First-principles data

[collision-limit rate theory on PW6B95-D3(BJ)//ωB97X-D3(BJ)] ligand redistribution AlH2F(g) + BH3(g) → AlH3(g) + BH2F(g) (remark: not checked against measurements; no saddle was found, and the real rate may be far lower; the pair may be trapped as a complex): decadic logarithm of an upper limit on the reaction rate constant in cm³ per molecule per second at 100 °C in the high-pressure limit = -14.1, decadic logarithm of an upper limit on the reaction rate constant in cm³ per molecule per second at 200 °C in the high-pressure limit = -13.0, decadic logarithm of an upper limit on the reaction rate constant in cm³ per molecule per second at 300 °C in the high-pressure limit = -12.3, decadic logarithm of an upper limit on the reaction rate constant in cm³ per molecule per second at 400 °C in the high-pressure limit = -11.8
[RPBE//rev-vdW-DF2] SiHCl3(ads) → SiCl3(ads) + H(ads) on Si-terminated Mo3Si(110), N(CH3)2-precovered at 3.7 nm⁻², slab area 1.35 × 10⁻¹⁴ cm² per cell (remark: the layer rearranges into a higher form than its reference, and a lower one may exist; the search may have missed a lower arrangement of the layer; any barrier to entering the layer is left out): energy of the activated complex relative to the reactant in the gas phase = 1.51 eV
[LAK on r2SCAN geometries] indium gallium oxide (amorphous, 2 In per 1 Ga), O atom (bonded to 2 In and 1 Ga; 3.16 Å from the defect) at an O vacancy (charge +2; the missing O was bonded to 1 In and 2 Ga; nearest metals Ga at 2.6 Å, In at 2.7 Å, In at 2.9 Å, Ga at 2.9 Å and Ga at 3.5 Å) (remark: such values missed their lab check; a learned potential made the glass; includes a lasting rearrangement of the glass): ¹⁷O QCC (C_Q) = 5.14 MHz
[HISS] cubic BAs (space group F-43m), Sb on B's site, net spin 0 μB at charge +2 and 1 μB at charge +1 (remark: such barriers missed their lab check, and real ones can be far lower): Marcus-theory energy barrier to electron capture, initial charge +2 = 1.44 eV